DFT results

gas-phase elimination of an atomic fluorine anion from GeFBr3⁻ to leave GeBr3 by ωB97M-V//ωB97X-D3(BJ) (remark: not checked against measurements) -> dissociation energy at 0 K 3.81 eV
reaction C6H6* → cyclo[CCHCHCHCHCH]* + H* on Si-terminated C54-TiSi2(111) by RPBE//rev-vdW-DF2 (remark: not checked against measurements) -> reaction energy (each species adsorbed separately) 0.34 eV
the reaction CH3C* + O* → CH2C* + OH* on Cu(111) by r2SCAN+rVV10//rev-vdW-DF2 (remark: the same calculation in rev-vdW-DF2 missed its lab check) -> activation barrier from the separately adsorbed reactants 0.91 eV
vapor-phase conversion of TaF5 to Ta(N(CH3)2)F4 by ligand exchange with SiH3N(CH3)2 (byproduct SiH3F) by ωB97X-D3(BJ) -> reaction entropy at 298 K and 1 bar -1.0 J/(mol K), zero-point contribution to the reaction enthalpy -0.1 kJ/mol
reaction Mo(C6H6)2* → Mo(cyclo[CCHCHCHCHCH])(C6H6)* + H* on Mo(110) precovered with 4.6 O per nm², cell cross-section 1.75 nm^2 by optB88-vdW//rev-vdW-DF2 (remark: the same calculation in rev-vdW-DF2 missed its lab check on clean surfaces' barriers) -> activation barrier from the adsorbed reactant 0.76 eV, energy of the transition state less that on the clean surface, both relative to the gas 0.20 eV
gaseous PdH, name: palladium monohydride by ωB97X-D3(BJ) -> zero-point energy 0.123 eV, harmonic wavenumber 1981 cm-1
Si atom dissolved interstitially in amorphous TaC, relaxation started from the biggest holes in the network, averaged over sites by PBEsol on r2SCAN geometries (remark: the same calculation in r2SCAN missed its lab check; a learned potential made the glass; the glass settled further at some sites; single hops understate the barrier to diffusion) -> barrier of the easiest single hop 1.50 eV, solution energy at the easiest hop's saddle (against bulk Si) 1.06 eV
the aqueous cleavage of the Si-O bond of Si(OH)3-OSiH3 (a cluster model of SiO2) by water (helped by H3PO4), 3 further explicit waters, etchant at 1 mol/L, associative path by ωB97M-V/SMD//B3LYP-D4 (remark: this method missed its lab check) -> gas-phase electronic part of the Gibbs energy barrier at 25 °C -58.2 kJ/mol, continuum solvation part of the Gibbs energy barrier at 25 °C 62.4 kJ/mol, zero-point part of the Gibbs energy barrier at 25 °C 17.0 kJ/mol, thermal enthalpy part of the Gibbs energy barrier at 25 °C -6.3 kJ/mol, entropic (-TΔS) part of the Gibbs energy barrier at 25 °C 69.6 kJ/mol
wurtzite CoO(0001) with 5.7 bridging OH per nm² (a model of cobalt's native oxide), reaction O-H* + Hf(NMe2)4 → O-Hf(NMe2)3* + HNMe2 (Hf(NMe2)4 = tetrakis(dimethylamido)hafnium) at a full inhibitor layer of acetic acid (bound by AcOH + OH* → C2H3O2* + H2O; 5.7 per nm²), less one molecule per cell,, 1.40 nm² cell by r2SCAN+rVV10 (remark: not checked against measurements) -> transition-state energy (relative to the separated reactants) 0.46 eV, activation barrier (from the adsorbed state) 1.30 eV, reaction energy (from the separated reactants to the adsorbed products) -0.36 eV, reaction energy (from the separated reactants to the separated products) -0.47 eV
Al(C6H4O2)(H2O)4⁺ (aq), octahedral, singlet, ligand bound by 2 phenolic O; ligand, in any protonation state: catecholate by B3LYP-D4/C-PCM with no outer waters -> O-H bond length of the most positive H 0.972 Å, zero-point energy 497.1 kJ/mol, coordination number of Al 6
gas-phase ligand-exchange reaction MoO2F2 + AlI3 → MoO2FI + AlFI2 by ωB97M-V//ωB97X-D3(BJ) (remark: not checked against measurements) -> reaction enthalpy at 298 K -29.6 kJ/mol, Gibbs energy of reaction at 100 °C and 1 bar -37.0 kJ/mol, Gibbs energy of reaction at 200 °C and 1 bar -39.3 kJ/mol, Gibbs energy of reaction at 300 °C and 1 bar -41.7 kJ/mol, Gibbs energy of reaction at 400 °C and 1 bar -44.1 kJ/mol
a-Si2N2O surface with 1.7 NH2 nm⁻², 3.4 OH nm⁻² and 3.4 NH nm⁻², reaction N-H* + PH3 → N-PH2* + H2, 1.18 nm² slab cell, gas phase at 10 Pa by transition-state theory on ωB97M-V//r2SCAN+rVV10 (remark: r2SCAN+rVV10 missed its lab check on sticking probabilities; its edge-sharing tetrahedra may be unusually reactive; one patch of a glass that a learned potential made; the slab has a lower form) -> log10 of the rate constant of the reaction from the adsorbed state in s⁻¹ (250 °C) -13.6
the gas-phase dissociative ionization e⁻ + P(NMe2)2 → P(NMe2) + NMe2⁺ + 2 e⁻ by r2SCAN-D4//ωB97X-D3(BJ) (remark: not checked against measurements; a ground state's spin is unsure; the ion is taken intact, though it has a lower isomer) -> thermochemical threshold energy at 0 K 11.24 eV
hydrogen-covered silicon (001) 2×1 surface, reaction SnH4(g) + H* → SnH3* + H2(g) (exchange with a surface group; the molecule's Sn atom gives one of its own H atoms to the leaving group, and takes the surface's) at a surface Si atom, periodic surface cell, 2.36 nm² by ωB97M-V//r2SCAN+rVV10 (remark: not checked against measurements) -> adsorption energy before reaction (negative if bound) -0.32 eV, reaction energy (from the separated reactants to the separated products) -0.43 eV, reaction energy (from the separated reactants to the adsorbed products, before desorption) -0.47 eV, desorption energy of the gaseous product 0.04 eV
the gas-phase ion-pair formation e⁻ + SiF2I2 → SiF2I⁺ + I⁻ + e⁻ by B2GP-PLYP-D3(BJ)//ωB97X-D3(BJ) (remark: not checked against measurements) -> thermochemical threshold energy at 0 K 8.32 eV
the reaction NH2* → NH* + H* on Rh(111) precovered with 7.9 NH per nm², 1.01 nm² cell by RPBE//rev-vdW-DF2 (remark: the layer rearranges into a higher form than its reference, and a lower one may exist; the barrier may be too high, as the path starts above the reactants' lowest state) -> activation barrier from the adsorbed reactant 1.58 eV
one W atom on free-standing monolayer 1T-HfS2 with one S vacancy in the upper face, where it lands from above by r2SCAN+rVV10 -> Bader charge of W 0.06 e, Hirshfeld moment of W 0.00 μB, net spin moment 0 μB, shortest W-S distance 2.33 Å, shortest W-Hf distance 2.78 Å
polar tetragonal (P4mm) BaTiO3(001) slab between the (001) faces of two short-circuited rhodium electrodes, 16 cation planes thick, ending in TiO2 below and BaO above, fcc Rh strained to fit the film, abrupt single-domain model, polarized toward the top interface by TASK on r2SCAN+rVV10 geometries (remark: not checked against measurements) -> out-of-plane electric field in the film (negative if it opposes the polarization) 1.0 MV/cm
cleavage of the W–O bond by aqueous F⁻ in the WO2(OH)-OWO2OH cluster model of WO3, with 3 extra explicit water molecules and 1 M etchant, route where the new group first attaches to the metal by DLPNO-CCSD(T)/CBS//B3LYP-D4 plus ωB97M-V/SMD solvation (remark: this method missed its lab check; the metal has fewer neighbors than in many solids, so may react far more easily than its film; the metal may hold too few waters; ωB97M-V's barriers on metals are below measured ones; forms with a further bridge, which can be much lower, were left out) -> Gibbs energy barrier at 25 °C (largest rise from the reactants or any minimum reached first) 29.8 kJ/mol, log10 of the Eyring rate per bond in s⁻¹ (25 °C, 1 mol/L of etchant) 7.6
InGaZnO4 in the amorphous phase, O atom (bonded to 1 In, 1 Ga and 2 Zn at 1.92 to 2.13 Å), quenched sample no. 7, free of defects by HSE06 on r2SCAN geometries (remark: such values missed their lab check; a learned potential made the glass) -> quadrupole coupling C_Q of ¹⁷O 1.69 MHz
Al2Ni6Y3 (Im-3m, #229), r2SCAN-relaxed structure by HSE06 + Boltzmann transport with a constant relaxation time (remark: the same calculation in r2SCAN missed its lab check on Hall coefficients for a constant mean free path; the mean Hall coefficient's sign depends on the scattering that is assumed) -> ordinary weak-field Hall coefficient at 295 K (negative if electron-like) -2.65 ×10⁻¹⁰ m³/C
ferroelectric LiNbO3 (R3c, #161), point defect Si_Li by r2SCAN with HSE06 band edges + a polaron self-interaction correction (remark: the host's gap is unsure) -> transition level above valence band (+3/+2) 4.32 eV, transition level below conduction band (+3/+2) 0.71 eV
antiparallel PtSe2/GaSe heterobilayer with AbbA CbA stacking (PtSe2 on top), bottom-up stacking notation, uppercase anions, strained into a commensurate 1×1 cell by HSE06-D3(BJ) on r2SCAN+rVV10 geometries (remark: not checked against measurements) -> electrostatic potential step (vacuum above minus below) -153.8 mV
Pca2₁ ZrO2 with 3.12% Mn on cation sites, compensated by vacancies on 1.56% of O sites, zero pressure, single Zr31MnO63 SQS realization, uniform (no nucleation or domain walls) switching via Pbcm with through-plane O displacement past the cations by r2SCAN+rVV10 (remark: not checked against measurements) -> switching barrier 125.8 meV per formula unit, energy of the reversed state relative to the start, with the dopants left in place 0.0 meV per formula unit, spontaneous polarization (half the charge switched along c) 65.2 μC/cm²
SiHMe(OEt)2 adsorbed on α-cristobalite SiO2(101) with 4.9 single silanols per nm², adsorbed as the whole molecule, 0.61 per square nanometre by HSE06-D3//r2SCAN+rVV10 (remark: the same calculation in r2SCAN+rVV10 missed its lab check) -> adsorption energy (negative if bound) -1.14 eV
ZrO2 in the tetragonal P42/nmc phase with 6.25% titanium substitution on the cation sublattice, in-plane lattice fixed to the polar phase's (001) plane at -2% biaxial strain, most stable orientation of this phase, one Zr30Ti2O64 special quasirandom structure by DFT (PBEsol) (remark: not checked against measurements) -> mean optical permittivity 5.61
amorphous In-Ga-Zn-O (In:Ga:Zn = 5:1:6), O atom (neighbours Ga at 1.84 Å (which has 3 O), Zn at 2.07 Å (5 O), In at 2.21 Å (5 O), In at 2.56 Å (5 O); 2.49 Å from the defect) at an O vacancy holding one H (charge 0; as H on metal; the missing O was bonded to 3 In and 1 Ga; nearest metals In at 2.2 Å, Ga at 2.5 Å, In at 2.7 Å, In at 2.9 Å and Zn at 3.4 Å) by HSE06 on r2SCAN geometries (remark: not checked against measurements; a learned potential made the glass; it may ionize in a larger cell; this form is never the stable one in HSE06) -> isotropic ¹⁷O hyperfine coupling -45.4 MHz, principal ¹⁷O hyperfine value (smallest in size) -33.9 MHz, principal ¹⁷O hyperfine value (middle in size) -34.4 MHz, principal ¹⁷O hyperfine value (largest in size) -67.9 MHz
an O vacancy in amorphous In2O3 by DD-PBE0 (remark: a learned potential made the glass; may be too deep; leaves out levels buried in the valence band; some of its traps are shallow in r2SCAN, and may ionise in a larger cell) -> standard deviation over sites of the filled Kohn-Sham defect level (charge 0) 0.34 eV
adlayer of Cp on Ni/Si-terminated NiSi(010) (axes b < a < c), cell cross-section 1.73 nm^2 by rev-vdW-DF2 (remark: not checked against measurements; at best metastable in rev-vdW-DF2) -> mean formation energy per adsorbate (4.6 per nm², against CH4(g) and H2(g)) 5.43 eV
B2 AlNi (Pm-3m, #221), point defect Zr_Ni by DFT (r2SCAN) (remark: not checked against measurements) -> isotropic principal value of the elastic dipole (positive if it expands the crystal) 18.9 eV
L12 Cu3Au (Pm-3m), averaged over orientations, single crystal with fully diffuse surfaces by RPBE + a Boltzmann size-effect model (remark: not checked against measurements; its bulk resistivity comes from a calculation that missed its lab check) -> square-wire resistivity at 295 K (5 nm wide) 21.8 μΩ cm, square-wire resistivity at 295 K (10 nm wide) 12.6 μΩ cm, square-wire resistivity at 295 K (20 nm wide) 7.93 μΩ cm, square-wire resistivity at 295 K (50 nm wide) 5.08 μΩ cm
organosilicate glass (SiCOH) with one methyl group to each Si (modelled as Si22C22O33H66), one HF molecule, at one cell's bottleneck, centred 1.89 Å from the nearest atom of the undisturbed glass, closest contact H to H 2.02 Å by r2SCAN+rVV10 (remark: not checked against measurements; the glass is a bond-switching model; a lower path may be missing; the top is approximate, as no saddle converged) -> barrier to permeation (highest point of the easiest path through the glass, relative to the free gas) -0.19 eV, barrier to diffusion (highest point of the easiest path through the glass, relative to the lowest site) 0.38 eV, zero-point correction to the barrier to permeation 0.03 eV